Formula, Symmetry, Theory, Density of states within about 0.2 eV of the Fermi level [states/eV per atom]
TaW₇, P4/mmm, HSE03, 0.288